Simulation summary

Q: What does r2SCAN+rVV10 with HSE06 band edges give for Cmcm BaPdS2(110) on P63/mmc GaSe(0001)?
A: The valence offset (film less substrate) is 0.940 eV and the conduction offset (film less substrate) is 0.348 eV.

Q: What does r2SCAN+rVV10 with HSE06 band edges give for SrH₂(100) deposited on GaP(110)?
A: The valence offset (film less substrate) is -1.74 eV and the conduction offset (film less substrate) is 0.261 eV.

Task: estimate the r2SCAN+rVV10 with HSE06 band edges result for GaP(110) deposited on NdSe₂(100) (remark: 4f levels left out).
Answer: valence offset (film less substrate) -0.909 eV and conduction offset (film less substrate) 0.859 eV

Task: estimate the r2SCAN+rVV10 with HSE06 band edges result for Cmc21 Gd3GaO6(110) on Fm-3m YN(100) (remark: 4f levels left out).
Answer: valence offset (film less substrate) -2.43 eV and conduction offset (film less substrate) 1.83 eV